Computed values

r2SCAN on r2SCAN+rVV10 geometries gives a C atom (in C4H8O; bonded to 2 H and 2 C; one of 2 alike) of reacted butanal (inserted into a surface Si-O bond) on surface of dried amorphous SiO₂, with exposed Si atoms under strain and 1.4 free OH per square nanometre (adsorption density 0.69 nm⁻²) (remark: one small patch, and a learned potential made the glass; the surface is metastable, as it has a lower form; other products may be lower) a C Bader charge (ground state) of 0.03 e, an atoms-in-molecules (AIM) charge on C with the core vacancy present and its charge counted of -1.06 e, an increase in the adsorbate's Bader electron population with the core hole (an overestimate of the charge transfer) of 0.09 and an initial-state C 1s CLS range over like atoms (max − min) of 0.11 eV. r2SCAN on r2SCAN+rVV10 geometries predicts that a C atom (bonded to 2 H, C and Ru, and to Hf of the surface) of intact adsorbed (2,4-dimethylpentadienyl)(ethylcyclopentadienyl)ruthenium on hydroxylated m-HfO₂(1̄11) slab with 2.3 singly coordinated and 2.3 bridge-bonded OH groups per nm² of surface (adsorption density 0.76 nm⁻²) has a C Bader charge (ground state) of -0.24 e, an atoms-in-molecules (AIM) charge on C with the core vacancy present and its charge counted of -1.27 e and an increase in the adsorbate's Bader electron population with the core hole (an overestimate of the charge transfer) of 0.12.